Calculated properties

Calculations on Ra₂BaUO₆ [P1] with PBEsol yield a volume of 20.6 Å³ per atom.
Calculations on RbLiMnO2 [I-4m2] with r²SCAN yield a volume of 14.8 Å³ per atom.
With r²SCAN, we obtain for RuPdP [P4/nmm] a volume of 14.6 Å³ per atom.
Calculations on Na3TaS4 [P-43m] with HSE06 yield a volume of 41.4 Å³ per atom.
With r²SCAN, we obtain for Rh4SbTe7 [R3] a volume of 22.8 Å³ per atom.
Calculations on Ba₃(BO₃)₂ [R3̄c] with r²SCAN yield a volume of 16.1 Å³ per atom.
Calculations on Ba3Fe2O6 [Imm2] with r²SCAN yield a volume of 15.6 Å³ per atom.
Calculations on CsCoFeF7 [P4/n] with r²SCAN+rVV10 yield a volume of 14.9 Å³ per atom.
With r²SCAN+U+rVV10, we obtain for TiMoBr₂Cl₄ [C2] a volume of 26.0 Å³ per atom.
With r²SCAN, we obtain for YMn₂Ru₄Si₂ [I4/mmm] a volume of 15.0 Å³ per atom.
Calculations on Mg₅Tl [R32] with r²SCAN yield a volume of 22.7 Å³ per atom.
With r²SCAN+U, we obtain for RbNiFeF6 [Pmmm] a volume of 14.1 Å³ per atom.
Calculations on NaTe₄ [P1̄] with r²SCAN+rVV10 yield a volume of 32.4 Å³ per atom.
Calculations on Cs₄SnCl₆ [P4/nmm] with r²SCAN+rVV10 yield a volume of 34.6 Å³ per atom.
With HSE06+D3, we obtain for LiCdCl₃ [R3̄m] a volume of 24.3 Å³ per atom.
With r²SCAN, we obtain for Li₄MnO₃ [R3̄m] a volume of 8.7 Å³ per atom.